First-principles data

cadmium zinc telluride Cd2Zn5Te7 in R3m / DFT-r2SCAN / a: 4.403 Å / lattice constant c: 76.06 Å
La4PbGeI4 in C2/m / r2SCAN+D3(BJ) / E_f: -1.59 eV per atom
Zr-Ni-Zn compound Zr4NiZn3 in P4/mmm, substitutional Hg impurity at the Zn site (site 2 of 2), 1 out of 12 / WC (remark: doubtful: it includes the strain energy of another functional's geometry) / ΔE_sub: -0.34 eV
IrIn in C2/m, (100) surface, 12.0 Å film / DFT-r2SCAN / mean NN distance: 2.660 Å / slab thickness d between the centres of the outermost atoms: 13.34 Å / minimum interatomic distance: 2.587 Å